rhombohedral LiNbO₃ [No. 161], interstitial Mg, Δμi = 0 for all elements, relative to the elemental phases / HSE (remark: a lower state may be missing; the guest may have taken a host atom's site; not checked against measurements) / ΔHf (EF = E_VBM + Eg/2) -4.13 eV / preferred defect charge q with the electron chemical potential at mid-gap 2 e / defect formation energy at the valence band maximum (q = +2) -9.36 eV / defect formation energy at the valence band maximum (q = +1) -4.75 eV
ring cleavage of surface-bound cyclo[C(CHC)CCCHCHCH] to give the open-chain species CCHCHCHC(C)CHC* on Ru(0001) / optB88-vdW//rev-vdW-DF2 (remark: the same calculation in rev-vdW-DF2 missed its lab check) / energy barrier for the surface reaction from the adsorbed initial state 0.99 eV
aqueous cleavage of the Si-Si bond of Si(OH)3-SiH2CH3 (a cluster model of carbon-doped silicon) by OH⁻, 1 M etchant, 3 more waters treated explicitly, associative channel, distinct from the lowest-lying path found / PBE0-D3(BJ)/SMD//B3LYP-D4 (remark: this method missed its lab check) / ΔG‡ at 25 °C (maximum rise in G from the reactants or any prior minimum) 57.0 kJ/mol
SiH₃(NiPr₂) adsorbate on non-crystalline InGaZnO₄ with an areal density of 6.9 OH groups per nm², molecularly adsorbed at 0.86 per nm² / r²SCAN+rVV10 (remark: one small patch, and a learned potential made the glass; the surface is metastable, as it has a lower form) / deformation energy of the substrate 0.15 eV / deformation energy of the adsorbate 0.10 eV / interaction energy of the deformed adsorbate and surface -1.20 eV / nonlocal dispersion component of E_ads -0.55 eV